Simulation summary

NbRh (P2/m) (r2SCAN-relaxed structure, b < a < c) was studied in PBEsol + Boltzmann transport with a constant mean free path (remark: the same calculation in r2SCAN missed its lab check; the lattice has imaginary phonons at 295 K in one or more functionals), where its directionally averaged low-field Hall coefficient R0 at T = 295 K equals 0.570 ×10⁻¹⁰ m³/C.
HfCd (P4/nmm) (DFT-r2SCAN optimised crystal structure) was studied in r²SCAN + Boltzmann transport with a constant relaxation time (remark: this method missed its lab check on Hall coefficients for a constant mean free path; a component's sign depends on the scattering that is assumed), where its ordinary low-field Hall coefficient RH for B ∥ a at 295 K (negative for electrons) equals 5.19 ×10⁻¹⁰ m³/C, its low-field ordinary Hall coefficient RH at 295 K for B ∥ c equals 0.194 ×10⁻¹⁰ m³/C and its directionally averaged low-field Hall coefficient R0 at T = 295 K equals 3.52 ×10⁻¹⁰ m³/C.
YCI (C2/m) (r2SCAN-relaxed structure, b < a < c) was studied in HSE06 + Boltzmann transport with a constant mean free path (remark: the same calculation in r2SCAN missed its lab check; without dispersion, so weakly bound layers or chains may lie too far apart; so anisotropic that a polycrystal's value can lie far from the mean; numerically unsure, as it hardly conducts in one direction), where its directionally averaged low-field Hall coefficient R0 at T = 295 K equals 36.3 ×10⁻¹⁰ m³/C.
Within r²SCAN with spin–orbit coupling + Boltzmann transport with a constant mean free path, Zr₂Cu (C2/m) (r2SCAN-relaxed structure, b < c < a) (remark: the same calculation in r2SCAN missed its lab check; the mean Hall coefficient's sign depends on the scattering that is assumed) is found to have a directionally averaged low-field Hall coefficient R0 at T = 295 K of 0.105 ×10⁻¹⁰ m³/C.
PbTaSe2 (P-6m2) (r2SCAN structure) was studied in r²SCAN + Boltzmann transport with a constant relaxation time (remark: this method missed its lab check on Hall coefficients for a constant mean free path; the lattice has imaginary phonons at 295 K in one or more functionals; a component's sign depends on the scattering that is assumed; so anisotropic that a polycrystal's value can lie far from the mean), where its ordinary low-field Hall coefficient RH for B ∥ a at 295 K (negative for electrons) equals 1.58 ×10⁻¹⁰ m³/C, its low-field ordinary Hall coefficient RH at 295 K for B ∥ c equals -0.585 ×10⁻¹⁰ m³/C and its directionally averaged low-field Hall coefficient R0 at T = 295 K equals 0.857 ×10⁻¹⁰ m³/C.
Hf₂Si (dihafnium silicide) (I4/mcm) (DFT-r2SCAN optimised crystal structure) was studied in r²SCAN + Boltzmann transport with a constant mean free path (remark: this method missed its lab check; a component's sign depends on the scattering that is assumed; so anisotropic that a polycrystal's value can lie far from the mean), where its ordinary low-field Hall coefficient RH for B ∥ a at 295 K (negative for electrons) equals -0.512 ×10⁻¹⁰ m³/C, its low-field ordinary Hall coefficient RH at 295 K for B ∥ c equals 15.2 ×10⁻¹⁰ m³/C and its directionally averaged low-field Hall coefficient R0 at T = 295 K equals 4.72 ×10⁻¹⁰ m³/C.
Ta₃B₄ (Immm) (r²SCAN geometry, a < b < c setting) was studied in r²SCAN + Boltzmann transport with a constant mean free path (remark: this method missed its lab check; a component's sign depends on the scattering that is assumed), where its ordinary low-field Hall coefficient RH for B ∥ a at 295 K (negative for electrons) equals -2.35 ×10⁻¹⁰ m³/C, its normal Hall coefficient at 295 K (low field along b, negative for n-type conduction) equals 0.077 ×10⁻¹⁰ m³/C, its low-field ordinary Hall coefficient RH at 295 K for B ∥ c equals -1.52 ×10⁻¹⁰ m³/C and its directionally averaged low-field Hall coefficient R0 at T = 295 K equals -1.26 ×10⁻¹⁰ m³/C.
ZrIrSn (P6̄2m) (DFT-r2SCAN optimised crystal structure) was studied in HSE06 + Boltzmann transport with a constant mean free path (remark: the same calculation in r2SCAN missed its lab check; so anisotropic that a polycrystal's value can lie far from the mean; numerically unsure, as it hardly conducts in one direction), where its ordinary low-field Hall coefficient RH for B ∥ a at 295 K (negative for electrons) equals 17.5 ×10⁻¹⁰ m³/C, its low-field ordinary Hall coefficient RH at 295 K for B ∥ c equals 175 ×10⁻¹⁰ m³/C and its directionally averaged low-field Hall coefficient R0 at T = 295 K equals 69.8 ×10⁻¹⁰ m³/C.
Within r²SCAN + Boltzmann transport with a constant mean free path, ReGa₃ (P4₂/mnm) (DFT-r2SCAN optimised crystal structure) (remark: this method missed its lab check; the bands' parts of the mean Hall coefficient nearly cancel, so unequal scattering could change even its sign) is found to have an ordinary low-field Hall coefficient RH for B ∥ a at 295 K (negative for electrons) of 5.82 ×10⁻¹⁰ m³/C, a low-field ordinary Hall coefficient RH at 295 K for B ∥ c of -21.6 ×10⁻¹⁰ m³/C and a directionally averaged low-field Hall coefficient R0 at T = 295 K of -3.31 ×10⁻¹⁰ m³/C.
ZrIn₃ (I4/mmm) (DFT-r2SCAN optimised crystal structure) was studied in r²SCAN + Boltzmann transport with a constant relaxation time (remark: this method missed its lab check on Hall coefficients for a constant mean free path; so anisotropic that a polycrystal's value can lie far from the mean), where its ordinary low-field Hall coefficient RH for B ∥ a at 295 K (negative for electrons) equals -6.51 ×10⁻¹⁰ m³/C, its low-field ordinary Hall coefficient RH at 295 K for B ∥ c equals -3.68 ×10⁻¹⁰ m³/C and its directionally averaged low-field Hall coefficient R0 at T = 295 K equals -5.57 ×10⁻¹⁰ m³/C.
B19 MoIr (Pmma) (r2SCAN-relaxed structure, b < a < c) was studied in PBEsol + Boltzmann transport with a constant mean free path (remark: the same calculation in r2SCAN missed its lab check), where its ordinary low-field Hall coefficient RH for B ∥ a at 295 K (negative for electrons) equals 1.84 ×10⁻¹⁰ m³/C, its normal Hall coefficient at 295 K (low field along b, negative for n-type conduction) equals 1.68 ×10⁻¹⁰ m³/C, its low-field ordinary Hall coefficient RH at 295 K for B ∥ c equals 0.683 ×10⁻¹⁰ m³/C and its directionally averaged low-field Hall coefficient R0 at T = 295 K equals 1.40 ×10⁻¹⁰ m³/C.
Within r²SCAN + Boltzmann transport with a constant relaxation time, CaPtSi (P2₁3) (DFT-r2SCAN optimised crystal structure) (remark: this method missed its lab check on Hall coefficients for a constant mean free path) is found to have a low-field Hall coefficient R0 at T = 295 K of 11.6 ×10⁻¹⁰ m³/C.
Within r²SCAN with spin–orbit coupling + Boltzmann transport with a constant relaxation time, palladinite (palladium monoxide) (DFT-r2SCAN optimised crystal structure) (remark: the same calculation in r2SCAN missed its lab check on Hall coefficients for a constant mean free path; it has a gap, or nearly one, in some functional, so may be no metal; the mean Hall coefficient's sign depends on the scattering that is assumed) is found to have an ordinary low-field Hall coefficient RH for B ∥ a at 295 K (negative for electrons) of -24.7 ×10⁻¹⁰ m³/C, a low-field ordinary Hall coefficient RH at 295 K for B ∥ c of 12.2 ×10⁻¹⁰ m³/C and a directionally averaged low-field Hall coefficient R0 at T = 295 K of -12.4 ×10⁻¹⁰ m³/C.
Within r²SCAN with spin–orbit coupling + Boltzmann transport with a constant mean free path, OsSi (osmium monosilicide) (Pm3̄m) (DFT-r2SCAN optimised crystal structure) (remark: the same calculation in r2SCAN missed its lab check; the mean Hall coefficient's sign depends on the scattering that is assumed) is found to have a low-field Hall coefficient R0 at T = 295 K of -7.49 ×10⁻¹⁰ m³/C.
YRh₃C (Pm3̄m) (DFT-r2SCAN optimised crystal structure) was studied in HSE06 + Boltzmann transport with a constant mean free path (remark: the same calculation in r2SCAN missed its lab check; the mean Hall coefficient's sign depends on the scattering that is assumed), where its low-field Hall coefficient R0 at T = 295 K equals -11.0 ×10⁻¹⁰ m³/C.
La₁₁Ni₄In₉ (Cmmm) (r2SCAN-relaxed structure, c < a < b) was studied in r²SCAN + Boltzmann transport with a constant relaxation time (remark: this method missed its lab check on Hall coefficients for a constant mean free path; the mean Hall coefficient's sign depends on the scattering that is assumed; may not be converged; so anisotropic that a polycrystal's value can lie far from the mean), where its ordinary low-field Hall coefficient RH for B ∥ a at 295 K (negative for electrons) equals -6.99 ×10⁻¹⁰ m³/C, its normal Hall coefficient at 295 K (low field along b, negative for n-type conduction) equals -6.99 ×10⁻¹⁰ m³/C, its low-field ordinary Hall coefficient RH at 295 K for B ∥ c equals -23.1 ×10⁻¹⁰ m³/C and its directionally averaged low-field Hall coefficient R0 at T = 295 K equals -12.4 ×10⁻¹⁰ m³/C.